Formula	Space group	Method	Computed E_onset − Eg [eV]	Direct absorption onset at α = 10 μm⁻¹ [eV]	α at 589 nm (direct transitions only) [per μm]	Ideal solar cell efficiency η (thickness L = 0.5 μm, direct absorption) [%]
rhombohedral Rb2AgInCl6	R-3, #148	r²SCAN+rVV10 shifted to the HSE06 gap	0.62	4.28	0.00	3.5